Task: estimate the vdW-DF2 result for atomic N adsorbed on clean Ir(111) (adsorbate loading of 0.98 per nm²).
Answer: shortest bond from adsorbate N to surface Ir 1.98 Å